Ni2Si (Pnma), interstitial C, most stable site, C next to 2 Si and 4 Ni, C taken from CH4 with release of H2 / r2SCAN+rVV10 on rescaled r2SCAN geometries (remark: not checked against measurements) / solution energy (without zero-point energy) 4.06 eV / solution energy (with zero-point energy from r2SCAN) 3.52 eV
hydrogenated amorphous silicon carbonitride (SiCN:H) with 39% H (modelled as Si36N22C28H54), one triplet O2 molecule, at one cell's lowest site, centred 2.19 Å from the nearest atom of the undisturbed glass, closest contact O to H 2.48 Å / r2SCAN on r2SCAN+rVV10 geometries (remark: not checked against measurements; the glass is a bond-switching model; the search can miss sites where the gas takes an electron or reacts) / solution energy (from the free gas, negative if bound) -0.02 eV